First-principles data

Compound	Theory	Remark	per-path rate constant for hopping along the foot of the step at 25 °C [s⁻¹]	per-path rate constant for hopping along the foot of the step at 100 °C [s⁻¹]	per-path rate constant for hopping along the foot of the step at 250 °C [s⁻¹]	per-path rate constant for hopping along the foot of the step at 400 °C [s⁻¹]
single Al adatom at a B-type step on Al(111) with Ti in every other edge site	transition-state theory on PBEsol	the same calculation in r2SCAN+rVV10 missed its lab check on barriers; the added element's arrangement is assumed; the prefactor is assumed, and may be tenfold off	1.8e+06	3.1e+07	8.3e+08	5.1e+09
a single Zr adatom at a close-packed step of Ta(110)	transition-state theory on PBEsol	the same calculation in r2SCAN+rVV10 missed its lab check on barriers	1.3e+07	1.4e+08	2.3e+09	1e+10